Computed values

CsCl-type thallium iodide(110) surface, film thickness 5.9 Å by PBEsol -> surface energy 0.1 J/m2
potassium hexachloromolybdate(IV) (K2MoCl6) (space group Fm-3m), (111) face, film thickness 5.6 Å by revPBE (remark: doubtful: it includes the strain energy of another functional's geometry) -> surface energy 0.0 J/m2
RuPt(11-20) surface (space group P-6m2), film thickness 6.8 Å by r2SCAN -> surface energy 2.5 J/m2
TiCrP(10-10) surface (space group P-62m), film thickness 11.1 Å by PBE (remark: doubtful) -> surface energy 2.5 J/m2
WAlN2(11-20) surface (space group P3m1), film thickness 4.5 Å by PBEsol -> surface energy 1.8 J/m2
AuAg3(0001) surface (space group P63/mmc), film thickness 4.8 Å by PW91 (remark: doubtful: it includes the strain energy of another functional's geometry) -> surface energy 0.7 J/m2
β-lead fluoride(111) surface, film thickness 10.4 Å by SevenNet-0 (machine-learned potential) -> surface energy 0.2 J/m2
Ti2SiGe(010) surface (space group P21/m), film thickness 3.6 Å by PET-MAD-S 1.6 (machine-learned potential) -> surface energy 1.7 J/m2